DFT results

We ran r²SCAN+rVV10 on MoO2Cl2 adsorbed on a full inhibitor layer of 1-hexyne (bound by BuCCH → C6H9* + ½ H2; 5.9 per nm²), less one molecule per cell, on bare Mo(110) (1.54 nm² cell) (remark: not checked against measurements; it binds more strongly between the inhibitors) and found that its molecular adsorption energy (negative if bound) is -0.64 eV.
When the rupture of the Si–N linkage of Si(OH)3–NHSiH3 (a molecular model of silicon nitride) on reaction with the F⁻ ion in water (no further explicit waters, etchant at 1 mol/L, an alternative to the lowest path found, associative path) is calculated with ωB97M-V/C-PCM//B3LYP-D4 (remark: this method missed its lab check; with so few waters the separated reactants lie too high, so the etchant seems too reactive; ωB97M-V's Si-N barriers are far below those from measured etch rates), the Gibbs energy barrier at 25 °C (largest rise from the reactants or any minimum reached first) is 115.4 kJ/mol.
We ran ωB97M-V/SMD//B3LYP-D4 on the second transition state in the aqueous cleavage of the Ge-O bond of Ge(OH)3-OGe(OH)3 (a cluster model of GeO2) by NH2OH (by its O) (3 further explicit waters, etchant at 1 mol/L, associative path; at this point: H transfer) and found that its Ge-O Wiberg bond order (bond to the leaving group) is 0.43, its intrinsic atomic orbital charge on the central Ge is 1.71 e and its intrinsic atomic orbital charge on the leaving O is -0.87 e.
We ran ωB97M-V//ωB97X-D3(BJ) on the gas-phase reaction RhH(CO)4 + HCOOH → Rh(HCOO)(CO)4 + H2 (remark: this method missed its lab check on transition metals' reaction enthalpies) and found that its reaction enthalpy at 298 K is 48.0 kJ/mol, its Gibbs energy of reaction at 100 °C and 1 bar is 62.7 kJ/mol, its Gibbs energy of reaction at 200 °C and 1 bar is 66.6 kJ/mol, its Gibbs energy of reaction at 300 °C and 1 bar is 70.2 kJ/mol and its Gibbs energy of reaction at 400 °C and 1 bar is 73.6 kJ/mol.
When Ge–Ge bond scission by NH2O⁻ in water for the germanium model cluster Ge(GeH3)(OH)2–GeH3 (3 further explicit waters, etchant at 1 mol/L, associative path) is calculated with ωB97M-V/C-PCM//B3LYP-D4 (remark: this method missed its lab check; no saddle was found, so a constrained structure stands in for it), the Gibbs energy of the first transition state relative to the separated reactants (Ge-O forms, 25 °C) is 18.9 kJ/mol.
When an N atom (bonded to H, 2 C and Hf) of intact adsorbed Hf(NMe2)4 on Ru(0001), with a full layer of H in fcc hollows (coverage 0.99 per nm²) is calculated with PBEsol ΔSCF on r²SCAN+rVV10 geometries (remark: not checked against measurements; partly dissociated, with a bond stretched by over 18%; a bond of the surface opens), the core-level N 1s binding-energy shift (relative to N bonded to 2 C and Hf in gaseous Hf(NMe2)4, after adding the adsorbate-free surface's work function) is 1.21 eV.
When N on O's site in amorphous InGaZnO4 of low density (5.53 g/cm³) (at an O site originally bonded to Ga at 1.83 Å, Zn at 1.98 Å, In at 2.16 Å, Zn at 2.49 Å, Fermi level at the conduction band minimum, against ½N2 and ½O2) is calculated with DD-PBE0 (remark: a learned potential made the glass; not checked against measurements, and a related check on crystals missed; a single hole may be bound too weakly; one site in one model), the formation energy (charge 0) is 4.57 eV.
When fluorine substituting for oxygen at the 180-degree domain wall on (100) in tetragonal PbTiO3 (with a and b clamped to SrTiO3, charge +1, defect at (0.5, 0, 0.5) of the non-polar parent's cell, one defect per 65 Å² of wall, wall moving held flat) is calculated with LDA on r²SCAN+rVV10 geometries (remark: not checked against measurements; uncorrected for its images' field, which can attract the wall; may not be converged with the cell's length), the barrier for the wall to step through the defect (easier direction) is 0.472 eV, the barrier for the wall to step through the defect (harder direction) is 0.473 eV, the highest overall climb for the wall to pass the defect (easier direction) is 0.472 eV and the highest overall climb for the wall to pass the defect (harder direction) is 0.473 eV.
When the gas-phase reaction Ir(allyl)(C2H4)2 + H2 → IrH(C2H4)2 + propene is calculated with CCSD(T)//PBE0-D3(BJ) (remark: not checked against measurements), the reaction enthalpy at 298 K is 84.5 kJ/mol.
When the reaction Zn* + F* + Hacac(g) → Zn(acac)* + HF(g) at a top Zn atom (originally bonded to 4 F and 1 O) on fluorinated wurtzite ZnO(10-10), with 11.9 F per nm² (1.34 nm² cell) is calculated with rev-vdW-DF2//r²SCAN+rVV10 (remark: not checked against measurements; the surface is metastable, as it has a lower form), the reaction energy of the ligand's uptake is -0.48 eV.
When the etch step (*Si)3Si• + BCl3(g) → (*Si)3SiCl + BCl2(g) (the dangling bond taking Cl from BCl3) on Si(111) with a monolayer of H (one on each outermost Si atom) (1.15 nm² cell) is calculated with r²SCAN+rVV10, the change in the cell's outward dipole (at the transition state, from the surface before the step) is -0.32 e Å, the Hirshfeld charge of the reacting Si atom (at the transition state) is 0.08 e, the Hirshfeld charge of the reacting B atom (at the transition state) is 0.07 e, the Hirshfeld charge of the reacting Cl atom (at the transition state) is -0.03 e and the change in the cell's outward dipole (after the step, with any gaseous product gone, from the surface before the step) is -0.13 e Å.
We ran HSE06 on r²SCAN geometries on an O atom (bonded to 1 In and 3 Zn; 3.31 Å from the defect) at an O vacancy holding one H (charge +1; as H on metal; the missing O was bonded to 1 In and 4 Zn; nearest metals Zn at 1.8 Å, Zn at 2.2 Å, In at 2.2 Å, Zn at 2.6 Å and Zn at 2.7 Å) in a-InZnO (In:Zn = 1:5) (remark: such values missed their lab check; a learned potential made the glass; the sign means little, as η is near 1) and found that its quadrupole coupling C_Q of ¹⁷O is -1.88 MHz.
We ran r2SCAN on a Ga atom (bonded to 4 O; 3.81 Å from the defect) at an O vacancy (charge 0; the missing O was bonded to 4 Ga; nearest metals Ga at 1.3 Å, Ga at 1.6 Å, Ga at 2.3 Å, Ga at 2.3 Å and Ga at 3.4 Å) in a-InGaO (In:Ga = 1:5) (remark: not checked against measurements; a learned potential made the glass; with the core hole its sign may differ) and found that its initial-state Ga 1s binding-energy shift (relative to its element's mean in the defect-free film) is 0.23 eV and its initial-state Ga 1s binding-energy shift (relative to the same atom without the defect) is 0.03 eV.
When CH3NH(a) → CH2NH(a) + H(a) on TiN(100)-N/Ti is calculated with rev-vdW-DF2 (remark: this method missed its lab check; the top lies below the separated reactants or products), the activation barrier from the adsorbed reactant is 0.99 eV.
We ran r2SCAN on Cu (Fm-3m) (under a constant hydrostatic tension of 2 GPa, in tension along [100], other stresses relaxed, stress and strain counted from the hydrostatic state) and found that its transverse strain (perpendicular to the load and to [010], at 1% tensile strain) is -0.4 %, its transverse strain (perpendicular to the load and to [010], at 2.5% tensile strain) is -1.0 %, its transverse strain (perpendicular to the load and to [010], at 5% tensile strain) is -1.8 %, its transverse strain (perpendicular to the load and to [010], at 7.5% tensile strain) is -2.6 % and its transverse strain (perpendicular to the load and to [010], at 10% tensile strain) is -3.2 %.
We ran r2SCAN on Ca and Zr co-doped wurtzite AlN (16.7% and 16.7% of cation sites, respectively) ((0001) film at 0% biaxial strain, one quasi-random Al32Ca8Zr8N48 cell) (remark: not checked against measurements) and found that its longitudinal sound speed along c at open circuit is 8.15 km/s.
We ran r2SCAN on an O atom (bonded to 2 Ga and 1 Zn at 1.82 to 1.96 Å) in amorphous In-Ga-Zn oxide (In:Ga:Zn = 1:4:1) (defect-free, quenched sample 1) (remark: such values missed their lab check; a learned potential made the glass) and found that its quadrupole coupling C_Q of ¹⁷O is 5.40 MHz and its field-gradient asymmetry η is 0.17.
When the initial uptake of MoCl5 after the inhibitor acetic acid (100 Pa; a full layer wherever it stays) on disordered RuO2 layer on Ru(0001), with 3.8 OH per nm² (a model of ruthenium's native oxide) versus amorphous SiO2 with 4.1 OH per nm² (precursor at 10 Pa) is calculated with transition-state theory on r²SCAN+rVV10 (no better than guessing on published processes) (remark: this method missed its lab check on sticking probabilities; first steps on ideal surfaces, not a film's selectivity; one patch of a glass that a learned potential made; the limits are for a further step that takes 1 s or no time; the slab has a lower form; this approach missed its lab check on selectivity; uptake on oxidised Ru is rough), the lower limit of log10 of the uptake rate on oxidised Ru over that on SiO2 (250 °C) is 11.1 and the upper limit of log10 of the uptake rate on oxidised Ru over that on SiO2 (250 °C) is 17.7.
When the gas-phase dissociation SiMe2(CF3) → SiMe2 + CF3 is calculated with PBE0-D3(BJ)//ωB97X-D3(BJ) (remark: not checked against measurements), the bond dissociation energy at 0 K is 2.75 eV.
We ran r2SCAN on an O atom (neighbours Ga at 1.78 Å (which has 4 O), Ga at 1.81 Å (4 O); 3.04 Å from the defect) at an O vacancy holding one H (charge -1; as H on metal; the missing O was bonded to 3 Ga; nearest metals Ga at 1.1 Å, Ga at 1.6 Å, Ga at 2.5 Å, Ga at 3.1 Å and Ga at 3.4 Å) in Ga2O3 (amorphous) (remark: such values missed their lab check; a learned potential made the glass; metals trap two of the electrons, and in HSE06 such forms are almost never as stable as charge +1; the sign means little, as η is near 1) and found that its quadrupole coupling C_Q of ¹⁷O is 5.29 MHz and its field-gradient asymmetry η is 0.94.
When the gas-phase dissociation Sb(OMe)3 → Sb(OMe)2 + OCH3 is calculated with ωB97M-V//ωB97X-D3(BJ) (remark: not checked against measurements), the bond dissociation energy at 0 K is 3.18 eV.
We ran r²SCAN+rVV10 on H2O adsorbed on a full inhibitor layer of butanal (bound by butanal → C4H7O* + ½ H2; 4.0 per nm²) on pristine W(110) (1.48 nm² cell) (remark: this method missed its lab check on layers' densities and losses) and found that its molecular adsorption energy (negative if bound) is -0.81 eV.
We ran r2SCAN on an O atom (bonded to 4 In at 2.08 to 2.31 Å) in amorphous In-Ga-Zn oxide (In:Ga:Zn = 4:1:1) (defect-free, quenched sample 2) (remark: such values missed their lab check; a learned potential made the glass) and found that its quadrupole coupling C_Q of ¹⁷O is -1.76 MHz and its field-gradient asymmetry η is 0.52.
When a single Ir adatom on the Ir_0.75Pd_0.25 surface alloy on Ir(111) (alloyed in the top layer only) is calculated with transition-state theory on PBEsol with r²SCAN+rVV10's prefactor (remark: not checked against measurements; the added element's arrangement is assumed; the prefactor is assumed, and may be tenfold off), the rate per path of exchange with a surface atom (25 °C) is 2.6e-16 s⁻¹, the rate per path of exchange with a surface atom (100 °C) is 1.1e-10 s⁻¹, the rate per path of exchange with a surface atom (250 °C) is 0.00031 s⁻¹ and the rate per path of exchange with a surface atom (400 °C) is 1.1 s⁻¹.